{"formula": "Ag₂PbGeTe₄", "sg": "Ama2", "case": "-2.4% biaxial strain in the (001) plane", "xc": "AM05", "volume [Å³/atom]": 30}
{"formula": "TaTi₂C₂Si", "sg": "P3m1", "case": "+4.5% shear strain between [1-100] and [11-20]", "xc": "MACE-MPA-0 (machine-learned potential)", "energy relative to the unstrained cell [meV/atom]": 10.54, "shear stress [GPa]": 6.097}
{"formula": "α-KBH₄", "sg": "F4̄3m", "case": "+1% uniaxial strain along [110]", "xc": "WC", "remark": "doubtful", "electron effective mass [m_e]": 0.66}
{"formula": "zinc blende Si₀.₅Ge₀.₅", "case": "+0.75% biaxial strain in the (001) plane", "xc": "PET-MAD-S 1.6 (machine-learned potential)", "volume [Å³/atom]": 22}
{"formula": "ordered Sn₀.₂Ge₀.₈S₀.₂Te₀.₈", "sg": "R3m", "xc": "rev-vdW-DF2", "volume [Å³/atom]": 27}
{"formula": "TiAs", "sg": "P6₃/mmc", "xc": "PBEsol", "density of states within about 0.2 eV of the Fermi level [states/eV per atom]": 0.422}
{"formula": "Mg₃Mn₄Al₂", "sg": "P1̄", "xc": "PBE", "largest spin moment on one atom [μB]": 2.810}
{"formula": "inverse perovskite Ti₃InC", "xc": "PBEsol", "formation energy [eV/atom]": -0.6}
{"formula": "Co₃Ir", "sg": "P4/mmm", "case": "on the lattice of Co3Cu", "xc": "PBEsol", "Drude plasma energy (along c) [eV]": 6.028, "resistivity times mean free path, ρλ (mean over directions) [10⁻¹⁶ Ω m²]": 4.637, "resistivity times mean free path, ρλ (in the basal plane) [10⁻¹⁶ Ω m²]": 4.356, "resistivity times mean free path, ρλ (along c) [10⁻¹⁶ Ω m²]": 5.322}
{"formula": "ordered Ta₀.₅Nb₀.₅P", "sg": "Imm2", "case": "Imm2 order with 33% unlike pairs", "xc": "PET-OMAD-S (machine-learned potential)", "energy relative to the Imm2 order with 17% unlike pairs [meV/atom]": -1.056}
{"formula": "L12 Co₃Pt", "case": "at 20 GPa", "xc": "PBEsol", "lowest optical phonon at the zone centre (negative if imaginary) [cm⁻¹]": 149.6}
{"formula": "VTaNb₂N₄", "sg": "R3̄m", "xc": "LDA", "calculated band gap [eV]": 0.0}
{"formula": "B2 CoAl", "sg": "Pm3̄m", "case": "at 3 GPa", "experimental value": "CoAl (Pm-3m) at ambient pressure: band gap 0 eV (metallic, no gap)", "xc": "r2SCAN", "calculated band gap [eV]": 0.0}
{"formula": "Ba₂LaVO₆", "sg": "I4/m", "xc": "PBE", "calculated band gap [eV]": 1.7}
{"formula": "HfTaNi6", "sg": "P-6m2", "case": "+1% biaxial strain in the (11-20) plane", "xc": "MACE-MPA-0 (machine-learned potential)", "volume [Å³/atom]": 13}
{"formula": "Sn4CuAu3", "sg": "P-3m1", "case": "-1% biaxial strain in the (0001) plane", "xc": "AM05", "volume [Å³/atom]": 21}
{"formula": "6H-SiC", "sg": "P63mc", "case": "+1% biaxial strain in the (0001) plane", "xc": "Tersoff (force field)", "energy relative to the unstrained cell [meV/atom]": 3.752, "mean in-plane stress, positive in tension [GPa]": 5.846}
{"formula": "YInNi₂O₆", "sg": "R3", "case": "on the lattice of BiInNi2O6", "xc": "PBEsol", "magnetic moment [μB/atom]": 0.1}
{"formula": "wolframite-type ScTaO₄", "xc": "PBEsol", "formation energy [eV/atom]": -3.3}
{"formula": "NiAs-type CrTe", "experimental value": "saturation moment per atom 1.25 μB", "xc": "BLYP", "magnetic moment [μB/atom]": 1.7}
{"formula": "Hg2Zn2V2O9", "sg": "P-3c1", "xc": "PBE+U", "formation energy [eV/atom]": -1.6}
{"formula": "Hf3Se2Te4", "sg": "P3m1", "xc": "r2SCAN+rVV10", "calculated band gap [eV]": 0.0}
{"formula": "zinc-blende GaAs", "sg": "F-43m", "experimental value": "bulk modulus 75 GPa (cubic)", "xc": "PBE+D3(BJ)", "bulk modulus [GPa]": 68}
{"formula": "ordered Mg₀.₂Zn₀.₈S", "sg": "R3m", "case": "-1.5% biaxial strain in the (0001) plane", "xc": "r2SCAN", "volume [Å³/atom]": 20}